Calculated properties

Calculations on Zn4SnSiO8 (P3m1) with BLYP+D3 yield an effective mass of electrons of 0.26 m₀.

With GAM, we obtain for C18H4I4N4S4 (P-1, no. 2) (remark: doubtful) an effective mass of electrons of 2.06 m₀.

Calculations on C6H6O7 (P212121) (at 0.5 GPa) with LDA (remark: doubtful) yield an effective mass of electrons of 5.83 m₀.

With rVV10, we obtain for α-O (C2/m, no. 12) an effective mass of electrons of 2.38 m₀.